Calculated properties

Co9NbTi2 (R-3m) by DFT (r2SCAN) => m(Ti) -0.80 μB, m(Nb) -0.41 μB
SiO2 (I-43m) by DFT (r2SCAN) => mean Bader atomic volume of silicon 2.7 Å3, mean Bader atomic volume of oxygen 18.5 Å3
Sn2Ga3RhLa3 (P-62m) by DFT (r2SCAN) => real permittivity ε′ at 633 nm 3.0, imaginary part of the dielectric function at 633 nm 24
Ir5VTi6 (Cmmm) by DFT (r2SCAN) => elastic modulus c44 88.5 GPa, elastic modulus c55 89.0 GPa, elastic modulus c66 119 GPa